At the transition-state theory on r²SCAN+rVV10 level, dicobalt hexacarbonyl tert-butylacetylene adsorbed on a full inhibitor layer of butanethiol (bound by BuSH → C4H9S* + ½ H2; 5.7 per nm²) on bare Ru(0001) (1.57 nm² cell, gas at 10 Pa) (remark: not checked against measurements; with estimated vibrations) shows a log10 of the equilibrium fractional coverage by the intact molecule at 250 °C, ignoring reactions of -9.5.
According to transition-state theory on r²SCAN+rVV10, MoO2Cl2 adsorbed on a full inhibitor layer of bis(dimethylamino)dimethylsilane (bound by SiMe2(NMe2)2 + H* → SiC4H12N* + C2H7N; 1.7 per nm²), less one molecule per cell, on OH-terminated amorphous HfO2 (6.7 OH nm⁻²) (1.19 nm² cell, gas at 10 Pa) (remark: not checked against measurements; one patch of a glass that a learned potential made; with estimated vibrations) has a log10 of the equilibrium fractional coverage by the intact molecule at 400 °C, ignoring reactions of -2.7.